Simulation summary

Compound & Symmetry & Case & Theory & Remark & Result \\
\hline
adsorbate-free Al (111) facet & - & surface Al atom (bonded to 9 Al, and to Ge of the adsorbate; 0.2 Å above the adsorbate-free surface's top heavy atom) beside the adsorbed product of the step GeH4 → GeH3* + H*, coverage 0.91 per nm² & r2SCAN on r2SCAN+rVV10 geometries & the product may have lower forms & ground-state partial charge on Al from Bader analysis 0.81 e; final-state partial charge on Al from Bader analysis, including the charge of the core hole -0.70 e \\
cubic scandium oxide & No. 206 & pair made of Al substituting for Sc and F substituting for O, charge -1, on the Sc site with 6 O at 2.12 Å, atom: Al with 5 O at 1.87 to 1.97 Å and 1 F at 1.94 Å, part of the defect & DFT (r2SCAN) & - & ground-state q_Bader(Al) 2.52 e \\
partially F-terminated AlN(0001) (three F to every four top Al atoms) & - & surface Al atom (bonded to F and 2 N, and to F of the adsorbate; 1.8 Å below the adsorbate-free surface's top heavy atom) beside reacted CF2 (split into C (on Al and N) and 2 × F (on Al)), coverage 1.00 per nm² & r2SCAN on r2SCAN+rVV10 geometries & the slab has an unscreened polarization field; other products may be lower & ground-state partial charge on Al from Bader analysis 2.45 e; final-state partial charge on Al from Bader analysis, including the charge of the core hole 2.85 e \\
hydroxylated α-Al2O3(1-102), with 4.1 terminal OH and 4.1 bridging OH per nm² & - & surface Al atom (bonded to 5 O, and to S of the adsorbate; 1.6 Å below the adsorbate-free surface's top heavy atom) beside intact adsorbed EtSH, coverage 0.82 per nm² & r2SCAN on r2SCAN+rVV10 geometries & at best metastable, as a reacted form is lower & ground-state partial charge on Al from Bader analysis 2.48 e; final-state partial charge on Al from Bader analysis, including the charge of the core hole 2.80 e \\
rhombohedral lanthanum aluminate & - & pair made of an O vacancy and an O vacancy, charge +2, atom: Al with 4 O at 1.83 to 1.91 Å, 1.9 Å from the defect & DFT (r2SCAN) & the vacancy's electrons may be shared out unevenly & ground-state q_Bader(Al) 1.48 e; shift in the QTAIM atomic charge of Al from its value in the defect-free crystal -1.04 e \\
Al atom dissolved interstitially in amorphous La₂Hf₂O₇ & - & charge +3, mean over cells & DFT (r2SCAN) & a learned potential made the glass & Bader net charge q_B of Al at the initial site of the migration path 2.55 e; net spin moment at the initial site of the migration path 0.0 μ_B; shortest interatomic distance to Al in the initial state of migration 1.71 Å; E_strain(IS) of the amorphous host, migration 6.93 eV \\
gallium nitride (GaN) & - & pair made of Al substituting for Ga and In substituting for Ga, charge 0, atom: Al with 4 N at 1.87 to 1.90 Å, part of the defect & DFT (r2SCAN) & - & ground-state q_Bader(Al) 2.41 e \\
monoclinic HfO2(010) between TiN(001) electrodes & - & added Al atom (bonded to 5 O at 1.77 to 2.02 Å; 3.3 Å into the monoclinic HfO2(010) from the electrode's outer plane) at Al on Hf's site (3.3 Å into the monoclinic HfO2(010) from the electrode's outer plane) in a stack & DFT (r2SCAN) & one small model of the interface; the stack has a lower, rebuilt form & Bader partial charge q of aluminum (ground state) 2.59 e; number of screening electrons drawn onto the core-hole atom in states within roughly 1 eV of the Fermi energy 0.05 \\
Ru & P63/mmc & cleavage through a sheet of Al on Ru sites in the (0001) plane, 15.79 Al per nm² or 1 per primitive cell of the plane, neutral cell, cut between atomic planes 2.13 Å apart, with Al in the crystal before cleaving & DFT (r2SCAN) & - & QTAIM atomic charge q(Al) 1.85 e; nearest Al–Ru separation 2.612 Å; dilation normal to the plane of the sheet -0.16 Å \\
orthorhombic dinickel silicide (Ni₂Si) & No. 62 & vacancy-assisted Al migration, on Ni's site, paired with a vacancy of Ni, axes b < a < c & DFT (r2SCAN) & - & net atomic charge of Al from Bader analysis, lowest-energy state 2.20 e; magnetic moment of Al in the lowest-energy state 0 μ_B; ΔV_rel (ground state) -0.7 Å³; minimum Al-Ni distance in the ground state 2.43 Å; minimum Al-Si distance in the ground state 2.51 Å \\
amorphous InGaZnO4 with 6.9 OH per nm² & - & Al atom (in C2H6AlO; bonded to O and C, and to 2 O of the surface) of the adsorbed product of the step O-AlEt2* + H2O → O-AlEt(OH)* + C2H6 (earlier: AlEt3 monomer binds at O-H and loses Et as C2H6), coverage 0.86 per nm² & r2SCAN on r2SCAN+rVV10 geometries & one small patch, and a learned potential made the glass; the surface is metastable, as it has a lower form; the product may have lower forms & ground-state partial charge on Al from Bader analysis 2.41 e; final-state partial charge on Al from Bader analysis, including the charge of the core hole 2.73 e; adsorbate Bader electron gain in the core-hole state (overstates charge transfer) 0.27 \\
hexagonal palladium silicide (Pd₂Si) & No. 189 & Al substituting for Pd, the lowest of the inequivalent sites & DFT (r2SCAN) & - & QTAIM atomic charge q(Al) 1.94 e; μ(Al) 0 μ_B; relaxation volume 2.2 Å³; nearest Al–Pd separation 2.64 Å; nearest Al–Si separation 2.71 Å \\